Simulation summary

low-density amorphous InGaZnO$_{4}$ (5.24 g/cm³), O atom (bonded to 2 In and 2 Zn at 1.91 to 2.22 Å), defect-free, quenched sample 4 by r2SCAN (remark: such values missed their lab check; a learned potential made the glass) → nuclear quadrupole coupling constant C_Q of ¹⁷O 2.75 MHz, asymmetry parameter of the nuclear quadrupole interaction 0.60
amorphous mixed oxide of indium, gallium and zinc in the atomic proportions 5:1:3, O atom (bonded to 2 In and 2 Zn; 2.83 Å from the defect) at an O vacancy holding two H (charge +2; as one H on metal and a hydroxyl; the missing O was bonded to 3 In and 1 Zn; nearest metals In at 2.1 Å, In at 2.1 Å, In at 2.6 Å, Zn at 2.7 Å and In at 3.6 Å) by LAK on r²SCAN geometries (remark: such values missed their lab check; a learned potential made the glass; includes a lasting rearrangement of the glass) → nuclear quadrupole coupling constant C_Q of ¹⁷O 2.29 MHz
amorphous In-Zn oxide (In:Zn = 1:5), O atom (neighbours Zn at 1.97 Å (which has 4 O), Zn at 1.98 Å (4 O), Zn at 2.00 Å (3 O), In at 2.14 Å (5 O); 3.66 Å from the defect) at an O vacancy (charge 0; the missing O was bonded to 1 In and 3 Zn; nearest metals Zn at 1.6 Å, Zn at 1.7 Å, In at 2.2 Å, Zn at 2.6 Å and Zn at 3.1 Å) by LAK on r²SCAN geometries (remark: such values missed their lab check; a learned potential made the glass) → nuclear quadrupole coupling constant C_Q of ¹⁷O -3.02 MHz, asymmetry parameter of the nuclear quadrupole interaction 0.50
amorphous mixed oxide of indium, gallium and zinc in the atomic proportions 1:3:2, O atom (bonded to 3 Ga; 3.56 Å from the defect) at an O vacancy holding one H (charge +1; as H on metal; the missing O was bonded to 1 In and 2 Ga; nearest metals Ga at 1.9 Å, Ga at 1.9 Å, In at 2.7 Å, Zn at 3.4 Å and In at 3.5 Å) by r2SCAN (remark: such values missed their lab check; a learned potential made the glass) → nuclear quadrupole coupling constant C_Q of ¹⁷O 5.03 MHz, asymmetry parameter of the nuclear quadrupole interaction 0.15
In$_{2}$O$_{3}$ in the amorphous state, O atom (bonded to 3 In; 2.65 Å from the defect) at an O vacancy holding one H (charge -1; as H on metal; the missing O was bonded to 3 In; nearest metals In at 1.8 Å, In at 1.9 Å, In at 2.2 Å, In at 3.5 Å and In at 3.5 Å) by r2SCAN (remark: such values missed their lab check; a learned potential made the glass; it may ionize in a larger cell; metals trap two of the electrons, and in HSE06 such forms are almost never as stable as charge +1) → nuclear quadrupole coupling constant C_Q of ¹⁷O 3.80 MHz, asymmetry parameter of the nuclear quadrupole interaction 0.30
amorphous mixed oxide of indium, gallium and zinc in the atomic proportions 1:1:2, O atom (bonded to 1 Ga and 2 Zn at 1.81 to 2.00 Å), defect-free, quenched sample 3 by HSE06 on r²SCAN geometries (remark: such values missed their lab check; a learned potential made the glass) → nuclear quadrupole coupling constant C_Q of ¹⁷O 4.36 MHz
amorphous mixed oxide of indium, gallium and zinc in the atomic proportions 1:2:1, O atom (bonded to 1 In, 2 Ga and 1 Zn; to 2 Ga and 1 Zn without the defect; 2.57 Å from the defect) at an O vacancy holding two H (charge 0; as two H on metals; the missing O was bonded to 1 Ga and 3 Zn; nearest metals Zn at 1.7 Å, Zn at 1.9 Å, Zn at 1.9 Å, Ga at 2.4 Å and In at 3.5 Å) by HSE06 on r²SCAN geometries (remark: such values missed their lab check; a learned potential made the glass; includes a lasting rearrangement of the glass) → nuclear quadrupole coupling constant C_Q of ¹⁷O -3.43 MHz
amorphous mixed oxide of indium, gallium and zinc in the atomic proportions 2:3:1, O atom (bonded to 2 In, 1 Ga and 1 Zn at 1.86 to 2.30 Å), defect-free, quenched sample 1 by r²SCAN with semicore states (remark: such values missed their lab check; a learned potential made the glass) → nuclear quadrupole coupling constant C_Q of ¹⁷O -1.28 MHz
amorphous mixed oxide of indium, gallium and zinc in the atomic proportions 5:1:6, O atom (bonded to 3 In and 1 Zn at 2.00 to 2.24 Å), defect-free, quenched sample 1 by HSE06 on r²SCAN geometries (remark: such values missed their lab check; a learned potential made the glass) → nuclear quadrupole coupling constant C_Q of ¹⁷O -2.23 MHz
amorphous mixed oxide of indium, gallium and zinc in the atomic proportions 4:2:3, O atom (bonded to 2 In and 2 Ga; to 2 In and 1 Ga without the defect; 3.29 Å from the defect) at interstitial H (charge -1; as a hydroxyl; nearest metals Ga at 2.4 Å, Zn at 2.6 Å, Zn at 2.8 Å, In at 2.9 Å and Ga at 3.0 Å) by r2SCAN (remark: such values missed their lab check; a learned potential made the glass; metals trap two of the electrons, and in HSE06 such forms are almost never as stable as charge +1) → nuclear quadrupole coupling constant C_Q of ¹⁷O -2.19 MHz, asymmetry parameter of the nuclear quadrupole interaction 0.82
amorphous mixed oxide of indium, gallium and zinc in the atomic proportions 3:1:2, O atom (bonded to 3 In and 1 Zn; 3.38 Å from the defect) at interstitial H (charge -1; as a hydroxyl; nearest metals Zn at 2.2 Å, In at 2.4 Å, In at 2.6 Å, In at 2.7 Å and Ga at 3.0 Å) by HSE06 on r²SCAN geometries (remark: such values missed their lab check; a learned potential made the glass; metals trap two of the electrons, and in HSE06 such forms are almost never as stable as charge +1) → nuclear quadrupole coupling constant C_Q of ¹⁷O -2.23 MHz
amorphous mixed oxide of indium, gallium and zinc in the atomic proportions 4:1:1, O atom (bonded to 2 In and 1 Ga at 1.86 to 2.13 Å), defect-free, quenched sample 1 by r2SCAN (remark: such values missed their lab check; a learned potential made the glass) → nuclear quadrupole coupling constant C_Q of ¹⁷O 3.37 MHz, asymmetry parameter of the nuclear quadrupole interaction 0.10
amorphous mixed oxide of indium, gallium and zinc in the atomic proportions 2:1:1, O atom (bonded to 1 In and 2 Ga at 1.88 to 2.15 Å), defect-free, quenched sample 5 by r2SCAN (remark: such values missed their lab check; a learned potential made the glass) → nuclear quadrupole coupling constant C_Q of ¹⁷O 4.40 MHz, asymmetry parameter of the nuclear quadrupole interaction 0.51
amorphous mixed oxide of indium, gallium and zinc in the atomic proportions 2:1:2, O atom (bonded to 1 In, 1 Ga and 2 Zn; 3.52 Å from the defect) at an O vacancy (charge 0; the missing O was bonded to 2 In and 2 Zn; nearest metals Zn at 1.6 Å, Zn at 1.7 Å, In at 1.9 Å, In at 2.6 Å and Ga at 3.4 Å) by r2SCAN (remark: such values missed their lab check; a learned potential made the glass) → nuclear quadrupole coupling constant C_Q of ¹⁷O 1.79 MHz, asymmetry parameter of the nuclear quadrupole interaction 0.28
amorphous mixed oxide of indium, gallium and zinc in the atomic proportions 2:1:3, O atom (bonded to 2 In, 1 Ga and 1 Zn; 3.63 Å from the defect) at an O vacancy holding one H (charge -1; as H on metal; the missing O was bonded to 2 In and 2 Zn; nearest metals Zn at 1.9 Å, In at 1.9 Å, Zn at 2.3 Å, In at 2.6 Å and Zn at 3.7 Å) by HSE06 on r²SCAN geometries (remark: such values missed their lab check; a learned potential made the glass; it may ionize in a larger cell; metals trap two of the electrons, and in HSE06 such forms are almost never as stable as charge +1; the sign means little, as η is near 1) → nuclear quadrupole coupling constant C_Q of ¹⁷O -2.01 MHz
amorphous In-Ga-Zn oxide (In:Ga:Zn = 2:2:1), O atom (bonded to 1 In, 1 Ga and 1 Zn; 1.79 Å from the defect) at interstitial H (charge -1; as a hydroxyl; nearest metals Zn at 2.4 Å, In at 2.7 Å, In at 2.8 Å, Ga at 2.9 Å and In at 3.1 Å) by HSE06 on r²SCAN geometries (remark: such values missed their lab check; a learned potential made the glass; metals trap two of the electrons, and in HSE06 such forms are almost never as stable as charge +1) → nuclear quadrupole coupling constant C_Q of ¹⁷O 4.09 MHz
amorphous mixed oxide of indium, gallium and zinc in the atomic proportions 1:3:6, O atom (bonded to 1 Ga and 3 Zn; 3.30 Å from the defect) at an O vacancy holding two H (charge 0; as two H on metals; the missing O was bonded to 1 Ga and 3 Zn; nearest metals Ga at 1.9 Å, Zn at 2.0 Å, Zn at 2.0 Å, Zn at 2.3 Å and Ga at 3.4 Å) by LAK on r²SCAN geometries (remark: such values missed their lab check; a learned potential made the glass) → nuclear quadrupole coupling constant C_Q of ¹⁷O -3.31 MHz
amorphous mixed oxide of indium, gallium and zinc in the atomic proportions 3:1:1, O atom (bonded to 3 In; 3.91 Å from the defect) at interstitial H (charge -1; as a hydroxyl; nearest metals In at 2.4 Å, In at 2.5 Å, In at 2.9 Å, Ga at 2.9 Å and Ga at 3.3 Å) by LAK on r²SCAN geometries (remark: such values missed their lab check; a learned potential made the glass; metals trap two of the electrons, and in HSE06 such forms are almost never as stable as charge +1) → nuclear quadrupole coupling constant C_Q of ¹⁷O 3.76 MHz
amorphous In-Ga-Zn oxide (In:Ga:Zn = 10:1:1), O atom (bonded to 3 In and 1 Zn; 2.61 Å from the defect) at interstitial H (charge -1; as H on metal; nearest metals In at 1.7 Å, In at 2.2 Å, Zn at 2.3 Å, Zn at 3.4 Å and In at 3.5 Å) by HSE06 on r²SCAN geometries (remark: such values missed their lab check; a learned potential made the glass; usually not the lowest form at this charge; includes a lasting rearrangement of the glass) → nuclear quadrupole coupling constant C_Q of ¹⁷O -1.53 MHz
amorphous indium-zinc oxide (1:3 In:Zn), O atom (bonded to 1 In and 3 Zn at 1.93 to 2.12 Å), defect-free, quenched sample 4 by r²SCAN with semicore states (remark: such values missed their lab check; a learned potential made the glass) → nuclear quadrupole coupling constant C_Q of ¹⁷O -1.83 MHz
amorphous gallium-zinc oxide (1:2 Ga:Zn), O atom (bonded to 1 Ga and 3 Zn at 1.87 to 2.05 Å), defect-free, quenched sample 1 by LAK on r²SCAN geometries (remark: such values missed their lab check; a learned potential made the glass) → nuclear quadrupole coupling constant C_Q of ¹⁷O -2.89 MHz